First-principles data

[r²SCAN+rVV10] tetragonal Sr₂Nb₅O₉(001)/rock-salt MgO(100) stack: shortest distance across = 2.16 Å, interface dipole = 0.163 eV
[r2SCAN] F impurity in Cu at T = 750 K: free energy of segregation to grain boundaries = -0.896 eV, segregation energy at the deepest site = -1.23 eV, volume added per dissolved atom = 0.606 Å³
[r²SCAN+rVV10] cubic ZnS(110)/triclinic HfZrO₄(001) [baddeleyite (001)] stack, fit 2: work of separation = 0.697 J/m², shortest distance across = 1.95 Å, interface dipole = 0.269 eV
[r²SCAN with HSE06 band edges] CoSi₂/ZnS(001) Schottky contact (remark: this method failed a lab check: a barrier's change between two contacts on one III–V crystal; this method failed a lab check: a barrier's change between two nitrides or other such compounds on Si or Ge): electron barrier = 1.76 eV, hole barrier = 1.60 eV
[r²SCAN+rVV10] Fm-3m Pd(100) on Pm-3m BaSnO3(100): shortest distance across = 2.16 Å, interface dipole = 0.500 eV
[HSE06 + spin-orbit coupling] CdTe–MgSe₁₋ₓTeₓ (x = 0.9375) heterointerface (substrate: CdTe(110)): electron barrier from the first layer into the second = 0.822 eV, hole barrier from the first layer into the second = 0.663 eV, theoretical first layer's gap = 1.27 eV, theoretical second layer's gap = 2.75 eV
[r²SCAN+rVV10] Fm-3m BaF2(110) on P3221 SiO2(10-11), fit 2: shortest distance across = 1.61 Å
[r²SCAN+rVV10] bcc Na(100)/NaCl-type NdSb(100) stack: work of separation = 0.617 J/m², shortest distance across = 3.07 Å, contact potential = -1.27 eV